First-principles data

hybrid DFT (HSE06) predicts that a vacant oxygen site near the boundary between the Al2O3 overlayer and indium-terminated InP(001) (4.6 Å into the amorphous Al2O3 from interface 1, the upper cation-terminated (001) face of InP against Al2O3, at a site bonded to 3 Al) (remark: one site in one model; one charge is only metastable; a charge may be bound only by the small cell; this method missed its lab check; includes rebonding) has a vertical level above valence band of InP (charge 0 to +1) of 0.39 eV, a relaxation energy after the vertical transition (charge 0 to +1) of 2.13 eV and a mass-weighted displacement ΔQ between the charge states (+1/0) of 11.4 amu^½ Å.